Calculated properties

Compound & Symmetry & System & Method & Theoretical band gap [eV] \\
\hline
rhombohedral LaCaSe2 & No. 166 & - & rVV10 & 0.00 \\
VNb2Mn3 & P4/mmm & on the lattice of TaNb2Mn3 & DFT (r2SCAN) & 0.00 \\